Simulation summary

With r2SCAN, we obtain for Ni₂CeGe₂ (space group I4/mmm) a calculated VBM–CBM gap of 0.00 eV. Experimentally, it has a band gap of 0 eV (a metal, no gap).